Calculated properties

[r2SCAN] zinc-blende ZnSe [F-43m, No. 216], silicon on the zinc site (Si_Zn), charge +2: off-center displacement of Si = 0.00 Å